When 6L WS2 stacked AbA CaC AbA CaC AbA BcB (sites lettered from the bottom, anions in capitals) is calculated with DFT-LDA (remark: not checked against measurements; the LDA lacks long-range dispersion), the per-interface interlayer cohesive energy is 12.09 meV Å⁻².
We ran optB86b-vdW on a 4-layer stack of BN in Ab Bc Cb Ac stacking (sites lettered from the bottom, anions in capitals) (remark: not checked against measurements; this method probably binds layers somewhat too strongly) and found that its per-interface interlayer cohesive energy is 25.24 meV Å⁻².
We ran optB86b-vdW on a 5-layer stack of H-MoTe2 in AbA CaC BcB CaC AbA stacking (sites lettered from the bottom, anions in capitals) (remark: not checked against measurements; sensitive to the choice of valence shells) and found that its per-interface interlayer cohesive energy is 24.93 meV Å⁻².